DFT results

Fr2SnH6 (space group P-3m1) | TASK | hole mass (harmonic mean over directions) 1.711 m_e
orthorhombic MoNb2TaS8 (space group Pmm2), uniaxial [100] strain of +1% | GFN1-xTB (tight binding) (remark: doubtful: this method may have relaxed the cell to another structure than the given one) | volume 16.9 Å³/atom
hexagonal Ag2Ta (space group P6422) | GGA-PBEsol | formation energy 0.51 eV/atom
pyrite-type SiN2, +2.4% strain along [001], no Poisson relaxation | PET-OMat-S (machine-learned potential) | energy relative to the unstrained cell 8.549 meV/atom | uniaxial stress, positive in tension 14.63 GPa
tetragonal TaMo4N4 (space group I4/m) | RPA@r2SCAN | formation energy -0.44 eV/atom
MnAl2HfO6 (space group R3) | MACE-MPA-0 (machine-learned potential) (remark: not the ground state; without LO-TO splitting) | highest zone-center phonon 674 cm-1
R-phase TiNi (space group P-3), uniaxial [0001] strain of -0.5% | r²SCAN | density of states within about 0.4 eV of the Fermi level 1.085 states/eV per atom | energy relative to the unstrained cell 0.120 meV/atom | uniaxial stress, positive in tension -0.519 GPa
monoclinic NiCr5Te8 (space group P2/m) | r²SCAN | density 6.507 g/cm³ | mean distance to the nearest neighbour 2.737 Å | lattice constant a 6.966 Å | lattice constant b 4.010 Å | lattice constant c 12.24 Å | β of the conventional cell 90.88 °
monoclinic VIn2F6 (space group C2/m), NM calculation | BLYP (remark: doubtful: it includes the strain energy of another functional's geometry) | energy relative to the ferromagnetic start 358.3 meV per V atom
monoclinic bismuth monosulfide (space group C2/m) | HSE06+D3(BJ) | volume 26.0 Å³/atom
C4H7BrClNS2 (space group Cc), at 2 GPa | HSE06+D3 | lattice constant a 14.35 Å | lattice constant b 5.508 Å | lattice constant c 11.60 Å | density 2.191 g/cm³ | mean distance to the nearest neighbour 1.353 Å | shortest distance from H to its first shell of neighbours 1.083 Å
Ti2WAl2 (space group C2/m), at 5 GPa | GGA-PBEsol | density of states within about 0.2 eV of the Fermi level 0.678 states/eV per atom
NiCuAl4 (space group P3m1) | HSE | calculated band gap 0.00 eV
trigonal NbTiCrN3 (space group P3m1), (10-10)-plane biaxial strain: +1.5% | GGA-PBEsol | density of states within about 0.2 eV of the Fermi level 0.410 states/eV per atom | spin polarisation near the Fermi level -6.19 % | largest spin moment on one atom 2.012 μB | energy relative to the unstrained cell 6.637 meV/atom | mean in-plane stress, positive in tension 7.621 GPa
NaLiBeGeSe4 (space group I-4), +0.5% uniaxial strain along [001] | revTPSS | volume 23.2 Å³/atom
trigonal TeSe2 (space group P-3m1) | r2SCAN+D3(BJ) | density 5.795 g/cm³ | mean distance to the nearest neighbour 2.818 Å | lattice constant a 3.941 Å | lattice constant c 6.083 Å | shortest distance from Te to another atom 2.818 Å